First-principles data

Task: estimate the HSE06 on r2SCAN geometries result for interstitially incorporated Zr in amorphous InGaZnO4 (charge +4, Fermi level at mid-gap, mean over cells' lowest sites) (remark: not checked against measurements; a learned potential made the glass).
Answer: dissolution energy with respect to a free Zr atom -15.36 eV

Task: estimate the r2SCAN result for Ar bound to the Ti vacancy in AlTi2C (space group P63/mmc) (Ar next to 5 Ti and 7 Al, one Al atom moved from its own site to a site of Ti, including the vacancy's formation, Ar taken from Ar gas, removed Ti referred to the pure element) (remark: not checked against measurements).
Answer: energy of solution ΔE_sol (ZPE not included) 6.53 eV and zero-point-corrected energy of solution ΔE_sol 6.57 eV

Task: estimate the r2SCAN result for interstitial In in IrO2 (space group P42/mnm) (remark: not checked against measurements).
Answer: In defect formation energy (reference: elemental bulk In) 4.07 eV

Q: What does RPBE on r2SCAN geometries give for a silver interstitial defect in W (tungsten) (space group Pm-3n) (remark: not checked against measurements)?
A: The Ag defect formation energy (reference: elemental bulk Ag) is 9.23 eV.

Task: estimate the r2SCAN+rVV10 on rescaled r2SCAN geometries result for C trapped at a vacancy of B in TaB2 (space group P6/mmm) (C next to 3 B, including the vacancy's formation, C taken from diamond, removed B referred to the pure element) (remark: not checked against measurements; the real crystal is probably full of vacancies, unlike this ideal one).
Answer: energy of solution ΔE_sol (ZPE not included) 2.81 eV

Task: estimate the r2SCAN result for Ga on W's site in W2C (space group P-31m) (rich limits set by the pure elements or spontaneous vacancies, ignoring other compounds) (remark: not checked against measurements).
Answer: defect formation energy of dissolved Ga, W-rich chemical potentials, bulk Ga reference 1.62 eV and defect formation energy of dissolved Ga, C-rich chemical potentials, bulk Ga reference 1.57 eV

Q: What does r2SCAN+rVV10 on rescaled r2SCAN geometries give for a sulfur interstitial defect in MoSi2 (molybdenum disilicide) (space group I4/mmm) (most stable site, S next to 3 Si and 3 Mo, host Si displaced off the lattice sites, S taken from H2S with release of H2) (remark: not checked against measurements)?
A: The energy of solution ΔE_sol (ZPE not included) is 6.55 eV and the dissolution energy with r2SCAN zero-point correction is 6.49 eV.

Q: What does optB86b-vdW on r2SCAN geometries give for a silver interstitial defect in Hf (hafnium) (space group P63/mmc) (remark: not checked against measurements)?
A: The Ag defect formation energy (reference: elemental bulk Ag) is 3.50 eV.

Q: What does HSE06 on r2SCAN geometries give for one Ir interstitial in carbon-doped oxide (SiCOH) with one in four bridges being CH2 (charge -1, Fermi level at mid-gap, mean over cells' lowest sites) (remark: not checked against measurements; the glass is a bond-switching model)?
A: The dissolution energy with respect to a free Ir atom is -2.20 eV.

Task: estimate the r2SCAN result for an extra Ca atom in amorphous LaAlO3 (charge +2, Fermi level at mid-gap, mean over cells' lowest sites) (remark: not checked against measurements; a learned potential made the glass).
Answer: formation energy in the Ca-rich limit (bulk Ca reference) -3.21 eV and dissolution energy with respect to a free Ca atom -5.31 eV

Q: What does RPBE on r2SCAN geometries give for a palladium interstitial defect in Ni3Si (trinickel silicide) (space group Pm-3m) (remark: not checked against measurements; it pushes an atom of Ni off its site)?
A: The Pd defect formation energy (reference: elemental bulk Pd) is 3.32 eV.

Q: What does RPBE on rescaled r2SCAN geometries give for the S–vacancy complex in Ta (tantalum) (space group P42/mnm) (the lowest of the inequivalent Ta sites, S next to 8 Ta, including the vacancy's formation, S taken from H2S with release of H2) (remark: not checked against measurements)?
A: The energy of solution ΔE_sol (ZPE not included) is 0.01 eV and the dissolution energy with r2SCAN zero-point correction is -0.08 eV.

Task: estimate the r2SCAN result for a boron interstitial defect in AuAl2 (purple plague) (space group Fm-3m) (most stable site, B takes a site of Au and pushes that atom out, B next to 8 Al, host Au displaced off the lattice sites, B taken from B2H6 with release of H2) (remark: not checked against measurements; the lowest interstitial has a host atom off its site, which may take a high barrier to reach).
Answer: energy of solution ΔE_sol (ZPE not included) 2.92 eV and zero-point-corrected energy of solution ΔE_sol 2.54 eV

Task: estimate the RPBE on rescaled r2SCAN geometries result for H bound to the Si vacancy in Ti3SiC2 (titanium silicon carbide) (space group P63/mmc) (H next to 3 Ti, including the vacancy's formation, H taken from H2 gas, removed Si referred to the pure element) (remark: not checked against measurements).
Answer: energy of solution ΔE_sol (ZPE not included) 1.36 eV and dissolution energy with r2SCAN zero-point correction 1.43 eV

Task: estimate the r2SCAN on r2SCAN+rVV10 geometries result for one N2 molecule in amorphous CaMgSi2O6 (at one cell's lowest site, centred 1.94 Å from the nearest atom of the undisturbed glass, closest contact N to Mg 2.33 Å) (remark: not checked against measurements; a learned potential made the glass; bonds of the glass change).
Answer: insertion energy (from the gas phase, negative when bound) 0.87 eV

Q: What does r2SCAN give for a silicon interstitial defect in ZrB2 (zirconium diboride) (space group P6/mmm) (remark: not checked against measurements; may not be converged with the cell's size; it pushes an atom of B off its site)?
A: The Si defect formation energy (reference: elemental bulk Si) is 7.37 eV.

Task: estimate the PBEsol on r2SCAN geometries result for interstitially incorporated Ir in amorphous La2O3 (charge +2, Fermi level at mid-gap, mean over cells' lowest sites) (remark: not checked against measurements; a learned potential made the glass; the glass settled further in some cells).
Answer: formation energy in the Ir-rich limit (bulk Ir reference) 1.72 eV and dissolution energy with respect to a free Ir atom -6.65 eV

Q: What does RPBE on r2SCAN geometries give for interstitially incorporated Hf in amorphous TaC (relaxed from the largest voids, mean over sites) (remark: not checked against measurements; a learned potential made the glass; the glass settled further at some sites)?
A: The formation energy in the Hf-rich limit (bulk Hf reference) is -1.73 eV.

Task: estimate the PBEsol on rescaled r2SCAN geometries result for a sulfur interstitial defect in Mo3Si (trimolybdenum silicide) (space group Pm-3n) (most stable site, S taken from S2 gas) (remark: not checked against measurements).
Answer: energy of solution ΔE_sol (ZPE not included) 4.60 eV and dissolution energy with r2SCAN zero-point correction 4.65 eV

Task: estimate the r2SCAN result for interstitially incorporated In in amorphous Ta50C25N25 (relaxed from the largest voids, mean over sites) (remark: not checked against measurements; a learned potential made the glass).
Answer: formation energy in the In-rich limit (bulk In reference) 2.44 eV

Q: What does PBE0-D3(BJ) on r2SCAN+rVV10 geometries give for one N2 molecule in a-SiOₓ (x = 1.5, Si44O66 model) (at one cell's lowest site, centred 3.11 Å from the nearest atom of the undisturbed glass, closest contact N to O 3.08 Å) (remark: not checked against measurements; the glass is a bond-switching model)?
A: The insertion energy (from the gas phase, negative when bound) is -0.27 eV.

Task: estimate the r2SCAN+rVV10 on r2SCAN geometries result for an excess Sc atom in a SiC:H dielectric with 42% H (charge 0, mean over cells' lowest sites) (remark: not checked against measurements; the glass is a bond-switching model; charge or spin leaves the guest in some cells).
Answer: formation energy in the Sc-rich limit (bulk Sc reference) 0.07 eV and dissolution energy with respect to a free Sc atom -4.12 eV

Task: estimate the PBEsol on r2SCAN geometries result for an extra Be atom in organosilicate glass (SiCOH) with two methyl groups to three Si (charge +1, Fermi level at mid-gap, mean over cells' lowest sites) (remark: not checked against measurements; the glass is a bond-switching model).
Answer: formation energy in the Be-rich limit (bulk Be reference) 2.04 eV and dissolution energy with respect to a free Be atom -1.94 eV

Q: What does r2SCAN give for S trapped at a vacancy of Mo in MoN (space group Pnma) (S next to 5 Mo and 4 N, host N displaced off the lattice sites, including the vacancy's formation, S taken from H2S with release of H2, removed Mo referred to the pure element) (remark: not checked against measurements; the defect's cell may have distorted, which slightly raises its energy)?
A: The energy of solution ΔE_sol (ZPE not included) is 3.81 eV and the zero-point-corrected energy of solution ΔE_sol is 3.75 eV.